First-principles data

With hybrid DFT (HSE06), we obtain for V2Si4O11 (P-1) a maximum local magnetic moment of 1.46 Bohr magnetons and a spontaneous magnetization of 0.23 T.
Calculations on Sr2MgC3O9 (P31c) with derived from diffusion Monte Carlo on cohesion (with LDA's fixed nodes) and from the RPA on formation and cohesion (on r2SCAN's orbitals) yield a cohesive-energy deficit in the random-phase approximation (RPA) of 0.28 eV per atom.
With DFT (r2SCAN), we obtain for AlHf2B6 (P6/mmm) a mean atomic volume of 9.4 Å³ per atom.
With DFT (r2SCAN), we obtain for BaTe2O6 (Cmcm) a computed electronic band gap of 2.52 eV.